Simulation summary

Calculations on ordered BeGeAs₀.₅P₁.₅ (C2) with DFT (r2SCAN) yield a m_h* (20° from a) of 0.22 mₑ, a hole effective mass along b of 0.37 mₑ and an effective mass of holes at 20° to the ab-plane normal of 0.89 mₑ.
With DFT (r2SCAN), we obtain for Ag₃RuO₄ (P4₁22) a basal-plane hole effective mass of 15 mₑ and a hole effective mass along [001] of 3.6 mₑ.
Calculations on TlRhF4 (C2/c) with DFT (r2SCAN) yield a m_h* (10° from a) of 2.2 mₑ, a hole effective mass along b of 3.1 mₑ and an effective mass of holes at 10° to the ab-plane normal of 3.4 mₑ.
Calculations on K₂CaZn₂Se₄ (C2/m) with r2SCAN+rVV10 yield a hole effective mass along b of 0.34 mₑ, an effective mass of holes at 6° to the c-axis of 2.2 mₑ and a valence-band hole effective mass at an angle of 6° to the reciprocal axis a* of 11 mₑ.